| Compound | Symmetry | Functional | Isotropic shear modulus μ (Hill approximation) [GPa] | VRH-averaged elastic modulus E [GPa] | Poisson's ratio (Hill) |
|---|---|---|---|---|---|
| SnBr2I2 | C2/c, #15 | PET-OMAD-S+D3(BJ) (machine-learned potential) | 6.67 | 16.71 | 0.253 |